Calculated properties

1. transformation of HCl plus SiF2(OH)(OSiH3) into SiH3(OH) plus SiF2Cl(OH) under aqueous conditions, 1 M undissociated species in pure water, implicit solvent only: ωB97M-V/SMD//B3LYP-D4 (remark: checked against only a few measurements) ΔG at 25 °C 25.8 kJ/mol, electronic reaction energy 28.0 kJ/mol
2. Si(100)-(2×1), with one H on each dimer atom, etch step H2O2(g) → H2O (near the surface, with no covalent bond to it) + O (on the site's own Si and its neighbour Si), with the surface's Si-Si parted (the first reaction of H2O2 near the Si-O back bond of (*O)(*Si)(*SiH)SiH; O inserted in one of its back bonds), 1.18 nm² cell: r2SCAN+rVV10 (remark: this method missed its lab check on barriers; another bond may react more easily) forward barrier from the adsorbed state 0.52 eV, barrier height relative to the separated reactants 0.14 eV, backward barrier 5.96 eV, ΔE‡_overall (maximum of E_j − E_i with state j after state i) 0.52 eV
3. gaseous MnCl3, name: manganese trichloride: B2GP-PLYP-D3(BJ)//ωB97X-D3(BJ) (remark: not checked against measurements; spin-contaminated) E(neutral) − E(anion) at the anion's equilibrium geometry 5.45 eV
4. O3≡Si• dangling bond near the SiO2/Si0.75Ge0.25(110) interface, with the Si0.75Ge0.25 pseudomorphically strained to Si, depth in a-SiO2 = 4.3 Å, relative to interface 2: HISS (remark: one site in one model; the same calculation in HSE06 missed its lab check) Hubbard U of the defect level, U_eff, with q = 0 as the middle charge state 1.31 eV
5. a-HfO2 (initially 6.7 OH/nm²) with 5.0 OH/nm² replaced by F, reaction OH(surface) + 1/2 F2(g) → F(surface) + 1/2 O2(g) + 1/2 H2(g), 1.20 nm^2 surface supercell: r2SCAN+rVV10 (remark: not checked against measurements; a rebuilt layer, which a real surface needn't reach; one patch of a glass that a learned potential made) ΔE_r averaged over coverage from 0 to this value -0.79 eV
6. Al in place of one Ru atom 2.3 Å below the stepped Ru(10-15) surface: RPBE on rescaled rev-vdW-DF2 geometries (remark: the same calculation in rev-vdW-DF2 missed its lab check on pure metals) ΔE_sub (Al from Al(s), Ru to Ru(s)) -1.07 eV, ΔE_seg (this site minus the equivalent site at 3.9 Å depth) -0.28 eV
7. bare (0001) surface of hexagonal La2O3, reaction La* + WF6(g) → [1 W in La's place, with 3 F adsorbed]* + LaF3(g) at a top La atom (originally bonded to 6 O), 1.20 nm^2 surface supercell: rev-vdW-DF2//r2SCAN+rVV10 (remark: not checked against measurements) conversion reaction energy -3.56 eV
8. reduced-density amorphous InGaZnO4 (ρ = 5.24 g cm⁻³), O atom (bonded to 2 In and 1 Ga; 3.77 Å from the defect) at interstitial H (charge -1; as H on metal; nearest metals Ga at 1.6 Å, Ga at 2.5 Å, In at 2.7 Å, Ga at 3.2 Å and Ga at 3.8 Å): LAK on r2SCAN geometries (remark: such values missed their lab check; a learned potential made the glass; usually not the lowest form at this charge) C_Q(¹⁷O) 4.88 MHz
9. a-In–Ga–Zn–O with cation ratio In:Ga:Zn = 2:1:3, Ga atom (bonded to 4 O; 3.61 Å from the defect) at an O vacancy holding two H (charge 0; as two H on metals; the missing O was bonded to 1 In and 2 Zn; nearest metals Zn at 2.2 Å, In at 2.2 Å, Zn at 2.4 Å, In at 2.9 Å and Zn at 3.2 Å): LAK on r2SCAN geometries (remark: such values missed their lab check; a learned potential made the glass) nuclear quadrupole coupling constant C_Q of ⁷¹Ga 13.6 MHz
10. NiSi2 (#225), isolated [110] wire in vacuum, 1.66 nm in diameter,, 63 atoms/cell, cell formula Ni21Si42, 300 K, I ∥ wire axis: PBEsol on rescaled r2SCAN geometries (remark: not checked against measurements) ballistic conductance 15.2 G₀, ballistic Landauer conductance per cross-sectional area G/A 0.545 ×10¹⁵ S/m², ballistic conductance per unit area normalised by its bulk value 0.933, σ/σ_bulk in the constant relaxation time approximation with τ = τ_bulk 0.723
11. clean Cu(111), reaction SiH3(NiPr2) → SiH2(NiPr2)* + H* (SiH3(NiPr2) = (diisopropylamino)silane) at a full inhibitor layer of aniline (bound by aniline → C6H6N* + ½ H2; 5.4 per nm²), less one molecule per cell,, simulation cell cross-section 1.48 nm²: optB88-vdW//r2SCAN+rVV10 (remark: not checked against measurements; from a constrained structure, not a true saddle) TS energy relative to separated reactants 1.80 eV, activation energy E_a referenced to the adsorbed state 2.37 eV
12. α-Al2O3 (R-3c), Cl on O's site next to interstitial H, charge 0, atom: Al with 1 H at 1.54 Å, 4 O at 1.79 to 2.30 Å and 1 Cl at 2.38 Å, 1.5 Å from the defect: PBEsol ΔSCF on r2SCAN geometries (remark: such values missed their lab check, which had only other elements) Al 2p core-level shift relative to the perfect crystal -0.30 eV
13. atomic H on (CH3)3CN-precovered Mo(110) (2.9 (CH3)3CN/nm²), cell cross-section 1.75 nm^2: RPBE//rev-vdW-DF2 (remark: the same calculation in rev-vdW-DF2 missed its lab check on clean surfaces) ΔE_form, H2(g) reference -0.60 eV
14. Zr(NMe2)4 adsorbed on α-quartz SiO2(0001) with 9.7 geminal silanols per nm², coverage 0.70 per nm², intact: RPBE-D3//r2SCAN+rVV10 (remark: the same calculation in r2SCAN+rVV10 missed its lab check; at best metastable, as a reacted form is lower in r2SCAN+rVV10) adsorption energy (negative if bound) -0.68 eV
15. Al(CH3CH(CH2)CH3)3 adsorbed on Al/Sc-terminated Al3Sc(111): detailed balance with unit sticking on rev-vdW-DF2 (remark: this method missed its lab check on binding energies) log10 of the desorption rate constant in s⁻¹ at 200 °C 2.6, log10 of the desorption rate constant in s⁻¹ at 300 °C 5.4, log10 of the desorption rate constant in s⁻¹ at 400 °C 7.4
16. a-TiO2 (4.1 OH/nm²), reaction O-H* + Ru(EtCp)2 → O-Ru(EtCp)* + EtCpH (Ru(EtCp)2 = bis(ethylcyclopentadienyl)ruthenium) at a full inhibitor layer of 3-hexyne (bound by hexyne + H* → C6H11*; 2.7 per nm²), simulation cell cross-section 1.46 nm²: r2SCAN+rVV10 (remark: an unconfirmed saddle; one patch of a glass that a learned potential made) d_TS(H–C), reacting atoms 1.35 Å, d_TS(Ru–O), reacting atoms 2.17 Å, d_TS(O–H), reacting atoms 1.28 Å, transition-state Ru···C separation, minimum of 5 reacting pairs 2.15 Å, reacting Ru-C distance at the transition state, longest of 5 3.04 Å
17. a-In–Ga–Zn–O with cation ratio In:Ga:Zn = 1:2:1, Ga atom (neighbours O at 1.80, 1.90, 1.92, 2.02 and 2.20 Å; H at 2.19 Å; nearest metal In at 2.99 Å; 2.19 Å from the defect) at interstitial H (charge 0; as H on metal; nearest metals Zn at 1.8 Å, Ga at 2.2 Å, In at 3.2 Å, In at 3.3 Å and Ga at 3.3 Å): LAK on r2SCAN geometries (remark: a learned potential made the glass; the structure isn't a minimum in HSE06; this form is never the stable one in HSE06) s-projected atomic spin population (PAW sphere) -0.006 electrons, p spin population ρ_p inside the atom's PAW sphere -0.003 electrons, d spin density integrated over the atom's PAW sphere 0.010 electrons
18. restructured a-Si3N4 with NH2 and NH, one impact of a neutral 35 eV Ar atom, incident along the normal, aimed at a point 0.1 Å from the middle of the widest gap between the top atoms, on a line that passes 1.87 Å from H 2.1 Å below the top and 0.54 Å from N 3.1 Å below the top, slab at 0 K, at the moment of the greatest force on the projectile: PBEsol on r2SCAN geometries (remark: not checked against measurements; one trajectory, not a mean; a learned potential made the glass) potential energy change ΔE_pot from the resting slab and far-off projectile 11.48 eV
19. cyclo[C(CHCH)CCHCHCH]_ad + O_ad → cyclo[C(CCH)CCHCHCH]_ad + OH_ad on the (211) surface of Ir: harmonic transition-state theory on RPBE//rev-vdW-DF2 log10 of the forward rate coefficient in s⁻¹ per surface site at 200 °C, for unit coverages of the reactants -3.4, log10 of the forward rate coefficient in s⁻¹ per surface site at 300 °C, for unit coverages of the reactants -0.4, log10 of the forward rate coefficient in s⁻¹ per surface site at 400 °C, for unit coverages of the reactants 1.7, log10 of the backward rate constant in site⁻¹ s⁻¹ at 300 °C and unit coverages -0.9
20. reaction OH* → H* + O* on Si-terminated tetragonal MoSi2(112) precovered with 12.1 O per nm², cell cross-section 1.24 nm^2: optB88-vdW//rev-vdW-DF2 (remark: not checked against measurements; the surface itself rearranges; the layer rearranges into a higher form than its reference, and a lower one may exist; the layer has a lower arrangement that the search missed; may include a further rebuilding of the surface) ΔE_rxn (species adsorbed separately) 0.93 eV
21. cristobalite-like GeSe2 (I-42d), interstitial C: r2SCAN+rVV10 with HSE06 band edges (remark: a lower state may be missing; a charge may not be stable) q_max (stable charge states) 2 e, lowest thermodynamically stable charge state -2 e
22. β-Ga2O3, native oxygen interstitial (O(i)), charge +1, spin 1/2, about C1 symmetry, nucleus: Ga with 4 O at 1.79 to 2.05 Å, 2.39 Å from the atom with the most spin: r2SCAN on HSE06 geometries nuclear quadrupole coupling constant (NQCC) of gallium-69 74.5 MHz, spin-up minus spin-down electron count in the atom's Voronoi cell -0.002 electrons
23. gas-phase reaction Zn(OiPr)2 + H2S → Zn(OiPr)(SH) + iPrOH: CCSD(T)//PBE0-D3(BJ) (remark: not checked against measurements; the reactants first form a complex; the barrier from the reactants' complex may be much higher) one-step enthalpic barrier at 298 K, measured from the isolated reactants -16.3 kJ/mol
24. borophosphosilicate glass with three B and two P to 14 Si (modelled as Si28B6P4O75), one Ar atom, at one cell's lowest site, centred 3.1 Å from the nearest atom of the undisturbed glass, closest contact Ar to O 3.19 Å: r2SCAN+rVV10 (remark: not checked against measurements; the glass is a bond-switching model) energy of solution from the gas phase (negative if energetically favourable) -0.26 eV, E_sol(with ZPE) − E_sol(without ZPE) 0.01 eV
25. AlTi (#123), 1/2[1-10](111) slip, 2% biaxial tensile strain in the plane: PBEsol on r2SCAN geometries (remark: not checked against measurements; the true top may lie between two points) unstable stacking fault energy γ_usf with in-plane relaxation also allowed 486 mJ/m²
26. gas-phase dissociation BMe2(NHtBu)⁺ → BMe(NHtBu) + CH3⁺: ωB97M-V//ωB97X-D3(BJ) (remark: not checked against measurements) ΔE of dissociation at 0 K 5.53 eV
27. gas-phase dissociation nBu → 1-C4H8 + H, parent molecule: butyl radical: r2SCAN-D4//ωB97X-D3(BJ) (remark: not checked against measurements) BDE(0 K) 1.60 eV
28. gas-phase reaction ZnCl(OEt) → ZnCl + OEt: ωB97M-V//PBE0-D3(BJ) (remark: not checked against measurements; unsure, as CCSD(T) disagrees) bond dissociation energy at 298 K (as an enthalpy) 338.0 kJ/mol, ΔG (298 K, 1 bar) 290 kJ/mol, ΔG (500 K, 1 bar) 256 kJ/mol, ΔG (700 K, 1 bar) 221 kJ/mol
29. tetragonal (P42/nmc) ZrO2 with Ca on 3.12% of the cation sites and Nb on 6.25% of the cation sites, stress-free, one quasi-random Zr29Nb2CaO64 cell: DFT-r2SCAN (remark: not checked against measurements) shortest cell edge in the pseudocubic setting 5.090 Å, intermediate axis length of the pseudocubic unit cell 5.101 Å, maximum pseudocubic lattice parameter 5.227 Å
30. second transition state in the aqueous oxidation of the Si-Ge bond of Si(OSiH3)2(GeH3)-GeH3 (a cluster model of SiGe under its native oxide) by peracetic acid, 3 further explicit waters, etchant at 1 mol/L, multistep oxidation; at this point: Ge-O forms, Si-Ge breaks, O-O breaks and 2 H transfers: ωB97M-V/SMD//B3LYP-D4 Wiberg bond order (WBO) of the silicon–germanium bond to the leaving group 0.72, IAO partial charge of the central Si 1.23 e, intrinsic atomic orbital (IAO) charge of the departing germanium 0.16 e
31. zincblende AlAs, lithium incorporated on the aluminum sublattice (LiAl): DFT-HSE06 (remark: a further charge may be stable) q_max (stable charge states) 0.00 e, lowest thermodynamically stable charge state -2 e
32. clean Rh(111), Hf atom (bonded to 4 Cl, and to 3 Rh of the surface) of intact adsorbed HfCl4, surface concentration Γ = 1.01 nm⁻²: RPBE ΔSCF on r2SCAN+rVV10 geometries (remark: its lab check passed, but had no case like this; its calibration, in a metal, may not carry over; less sure for a transition metal in a compound) Hf 4f7/2 BE (vs. E_F, one-point calibration to experiment) 15.48 eV